DFT results

CaScGa in P4/nmm, tetragonal by vdW-DF-cx → mean density of states in a window of roughly ±0.4 eV centred on EF 0.686 states/eV per atom
In2GaSe3 in C2/m, monoclinic, lead atom occupying a gallium lattice site, 1 in 6 by r²SCAN+rVV10+SOC (remark: doubtful: it includes the strain energy of another functional's geometry) → substitution energy E_sub 1.24 eV
PdAgO2 in C2/m, monoclinic, (100) facet, 11.5 Å film by WC → ionization potential 4.04 eV
Hf4Cu4Ge2Si2BiSb3 in Fmm2 by HSE06 (remark: doubtful: it includes the strain energy of another functional's geometry) → Hf2Cu2GeSiSb2–Hf2Cu2GeSiBi2 mixing energy (P-4m2 endmembers as reference) 2.164 meV/atom